According to r2SCAN on HSE06 geometries, a Li atom occupying a Ga lattice site in beta-gallium oxide (charge -1, spin 1/2, on the Ga site with 4 O at a mean 1.84 Å, about Cs symmetry, nucleus: Ga with 6 O at 1.93 to 2.10 Å, 2.01 Å from the atom with the most spin, mean of 2 alike) has an e²qQ/h for ⁶⁹Ga of 11.7 MHz and a Voronoi spin population of the atom of -0.007 electrons.

At the hybrid DFT (HSE06) level, a complex of a N self-interstitial and a Fe atom occupying a Ga lattice site in wurtzite gallium nitride in P63mc, no. 186 (charge +1, spin 5/2, about C1 symmetry, nucleus: Ga with 4 N at 1.94 to 1.95 Å, 3.16 Å from the atom with the most spin) (remark: a state with opposed spins is lower; not HSE06's ground state) shows an e²qQ/h for ⁶⁹Ga of -5.05 MHz, an asymmetry of the EFG tensor of 0.37, a Voronoi spin population of the atom of 0.007 electrons, a spin-up minus spin-down s occupation in the atom's PAW sphere of 0.002 electrons, a local p-channel spin population (PAW-sphere projection) of 0.004 electrons and a d-orbital spin population in the atom's PAW sphere of 0.002 electrons.